| crystal | symmetry | system | theory | remark | result |
|---|---|---|---|---|---|
| Al₂Ti | Cmmm, no. 65 | Al-Ti divacancy, with the a axis shorter than b | RPBE + transition-state theory with r2SCAN vibrations | the same calculation in r2SCAN missed its lab check on diffusion in compounds; a lower path may exist | log10 of the defect diffusion coefficient along the c axis in cm²/s at 300 °C -15.9 |
| the Hf vacancy on Al/Hf-terminated CrB-type HfAl(001) | - | ideal cut | PBEsol + transition-state theory with r2SCAN vibrations | the same calculation in r2SCAN missed its lab check on pure metals' adatoms; its lowest form is Al vacancy plus Al on Hf's site; this ideal face wouldn't be stable in equilibrium | log10 of the defect diffusivity along [100] in cm²/s at 300 °C -16.4; log10 [δ_sD_s (cm³/s)] along [100], 100 °C, stoichiometric compound -41.3; log10 [δ_sD_s (cm³/s)] along [100], 300 °C, stoichiometric compound -30.0; log10 [δ_sD_s (cm³/s)] along [100], 400 °C, stoichiometric compound -26.8 |
| AuAl | P2₁/m, no. 11 | Au on Al's site paired with one Al vacancy, cell with β = 92° | RPBE + transition-state theory with r2SCAN vibrations | the same calculation in r2SCAN missed its lab check on diffusion in compounds; a lower path may exist | log10 Dd ∥ b (defect diffusivity in cm²/s, T = 300 °C) -7.4 |
| RuSi | Pm-3m | Ru-Si divacancy | PBEsol + transition-state theory with r2SCAN vibrations | the same calculation in r2SCAN missed its lab check on diffusion in compounds | log10(D_defect / cm² s⁻¹) at 300 °C -23.6 |